Task: estimate the r²SCAN+D3(BJ)-ATM+SOC result for the (010) face of IrY2Si [Amm2, orthorhombic] (film thickness 6.2 Å) (remark: doubtful: it includes the strain energy of another functional's geometry).
Answer: surface energy 1.60 J/m2

Task: estimate the HSE03 result for the (110) face of Zr4HfN [P-1, triclinic] (film thickness 11.1 Å) (remark: doubtful: it includes the strain energy of another functional's geometry).
Answer: surface energy 1.92 J/m2

Task: estimate the r2SCAN result for the (101) face of theta-CuAl2 [I4/mcm, tetragonal] (film thickness 5.6 Å).
Answer: surface energy 1.23 J/m2

Task: estimate the vdW-DF2 result for the (10-10) face of Co5Mo [P-62m, hexagonal] (film thickness 15.1 Å) (remark: doubtful: it includes the strain energy of another functional's geometry).
Answer: surface energy 2.19 J/m2

Q: What does optB88-vdW give for the (110) surface of Cd2SPo [I-42d] (4.4 Å film) (remark: doubtful: it includes the strain energy of another functional's geometry)?
A: The surface energy is 0.37 J/m2.

Q: What does vdW-DF-C09 give for the (100) face of MnTiO4 [I-4m2, tetragonal] (film thickness 5.6 Å) (remark: doubtful: it includes the strain energy of another functional's geometry)?
A: The surface energy is 1.15 J/m2.

Q: What does PET-OMat-S (machine-learned potential) give for the (001) surface of Pt2Cu [I4/mmm] (16.7 Å film)?
A: The surface energy is 1.82 J/m2.

Q: What does r2SCAN give for the (11-20) face of MnTlSbI6 [P312, trigonal] (film thickness 3.8 Å)?
A: The surface energy is 0.13 J/m2.